Calculated properties

| formula | space group | method | remark | result |
|---|---|---|---|---|
| TaNbSiC$_{3}$ | P3m1 | LDA | doubtful: it includes the strain energy of another functional's geometry | ΔH$_{f}$ 0.10 eV/atom |
| Zr7Au | P4/mmm | PET-OMAD-S (machine-learned potential) | doubtful: it relaxed to a cell whose proportions differ from the given one's by over 8% | lowest zone-center optical phonon frequency (negative if imaginary) 72.13 1/cm |